DFT-r2SCAN run on PtGe2 (Pnnm), (001) surface, 7.3 Å film finished: surface energy σ = 1.1 J/m^2
DFT-PBEsol run on cubic NaSi2 (P4_132, cubic) finished: V/N = 21 Å³ per atom